compound; space group; system; functional; remark; result; lab value
ZnTe; P42/mnm; (100) surface, 14.8 Å film; LDA; doubtful: it includes the strain energy of another functional's geometry; surface energy 0.3 J/m2; ZnTe (F-43m): surface energy 0.56 J/m² ((110) face, fracture energy, fracture experiments)
Mo2Ru3Ni; No. 156; (11-20) facet, 6.8 Å film; r2SCAN+rVV10; -; density of states within about 0.2 eV of the Fermi level 1.188 states/eV per atom; -
MnAlSi; No. 62; neutral Vac_{Si} defect, 24-atom cell; r2SCAN; -; "mean outward shift of the defect site's first shell of neighbours -0.035 Å; largest shift of a host atom 0.245 Å"; -
LaYBi; P4/nmm; (100) surface, 11.5 Å film; HSE06; -; calculated band gap 0.0 eV; -
Ag2HgGeSe2Te2; Fmm2; (110) surface, 15.3 Å film; r2SCAN; -; surface energy 0.2 J/m2; -
Y2Pd3RhGe4; P-4m2; neutral Pd-on-Ge antisite (site 2 of 3), 40-atom cell; r2SCAN; -; "mean outward shift of the defect site's first shell of neighbours -0.001 Å; largest shift of a host atom 0.196 Å"; -
La3Pt3P2; No. 63; (010) facet, 11.0 Å film; PBEsol; -; work function 3.3 eV; -
Ca3Mg4Y2; No. 164; (10-10) facet, 9.5 Å film; HISS; -; work function 2.9 eV; -
Nb4VMn5; No. 123; (110) facet, 6.3 Å film; r2SCAN; doubtful; magnetic moment 0.7 μB/atom; -
Cu3Al4; R-3m; -; PET-OMat-S (machine-learned potential); -; "elastic constant C44 46.02 GPa; Poisson's ratio (Hill average) 0.316"; -
TiV2C2; No. 71; (010) facet, 8.0 Å film; MS-PBEl; doubtful: it includes the strain energy of another functional's geometry; surface energy 2.3 J/m2; -
SnPt2Se6; P-31m; -; LDA; -; electron effective mass 0.56 m_e; -
SrAuAs; No. 109; (110) facet, 6.2 Å film; HSE06; -; electron affinity 3.0 eV; -
Y3PtAl3Ge2; P-62m; (10-10) surface, 6.0 Å film; PBEsol; -; calculated band gap 0.0 eV; -
Ag2Cu2TeO6; No. 12; (010) facet, 4.4 Å film; HSEsol; not the ground state; calculated band gap 1.4 eV; -
Be2SnSiP4; I-4; (100) surface, 10.5 Å film; SCAN+rVV10; doubtful: the gap is so narrow that the bands may be crossed or inverted; calculated band gap 0.1 eV; -
CaPdBi; No. 216; (110) facet, 7.1 Å film; r2SCAN; -; density of states within about 0.2 eV of the Fermi level 0.804 states/eV per atom; -
Sr2CuFeO3S; P4/nmm; (100) surface, 3.8 Å film; PBEsol+SOC; doubtful: a reported test of magnetic order or of stability may not show what is said of it; magnetic moment 0.6 μB/atom; -
PtNiCu3; No. 44; -; HSE06; -; calculated band gap 0.0 eV; -
TiPtS4; No. 164; N_{S} defect (next to 3 Ti), 1 in 16; GFN1-xTB (tight binding); doubtful: it relaxed to a cell whose proportions differ from the given one's by over 8%; density of states within about 0.4 eV of the Fermi level 0.435 states/eV per atom; -
TiAu2Zn2; Cmcm; -; BEEF-vdW; -; volume 17 Å³/atom; -
Ba2SnTe3; No. 15; (001) facet, 18.1 Å film; HISS; -; ionization potential 4.3 eV; -
huanzalaite (MgWO4); -; Ag_{W} defect, 1 in 4; r2SCAN; -; "lattice constant a 4.657 Å; lattice constant b 5.660 Å; lattice constant c 5.004 Å; mean distance from the doped site to its 6 nearest neighbours 1.993 Å; change in volume per atom 0.563 %"; -
Fe3Co3NiPt; C2/m; -; PBEsol; -; magnetic moment 1.7 μB/atom; -